Simulation summary

formula	system	functional	remark	result
amorphous SiO2 with 4.1 OH per nm²	reaction O-H* + Ru(EtCp)2 → O-Ru(EtCp)* + EtCpH (Ru(EtCp)2 = bis(ethylcyclopentadienyl)ruthenium) at a full inhibitor layer of trimethoxy(phenyl)silane (bound by SiPh(OMe)3 + H* → SiC8H11O2* + CH4O; 2.1 per nm²), less one molecule per cell,, 1.45 nm² cell, gas at 10 Pa	transition-state theory on rev-vdW-DF2//r2SCAN+rVV10	not checked against measurements; one patch of a glass that a learned potential made; the product can fall back, so it assumes a further step that takes 1 s; the reference layer relaxed to a lower form; the slab has a lower form; with estimated vibrations	log10 of the net rate per site in s⁻¹ at 150 °C, ignoring competing reactions -19.5; log10 of the net rate per site in s⁻¹ at 250 °C, ignoring competing reactions -18.2; log10 of the net rate per site in s⁻¹ at 350 °C, ignoring competing reactions -15.2
gas-phase reaction [GaEtCl2]2 → 2 GaEtCl2	-	r2SCAN-D4//PBE0-D3(BJ)	-	enthalpy of dissociation at 298 K 109.1 kJ/mol
W-O bond breaking by H$_{2}$SO$_{4}$(aq) in WO$_{3}$ modeled as a WO$_{2}$(OH)-OWO$_{2}$OH cluster	3 further explicit waters, etchant at 1 mol/L, its parts already together, an alternative to the lowest path found, a path on which the metal first binds the new group	LC-ωPBE-D3(BJ)/SMD//B3LYP-D4	this method missed its lab check; rough, as a constrained structure stands in for a saddle; the metal has fewer neighbors than in many solids, so may react far more easily than its film; the metal may hold too few waters; ωB97M-V's barriers on metals are below measured ones; forms with a further bridge, which can be much lower, were left out	Δ‡G at 25 °C (greatest increase from the reactants or any preceding local minimum) 56.2 kJ/mol
C11b-MoSi$_{2}$ (321) twin	-	r2SCAN	-	minimum Mo-Mo distance 3.10 Å; shortest molybdenum-silicon distance 2.39 Å; minimum Si-Si distance 2.35 Å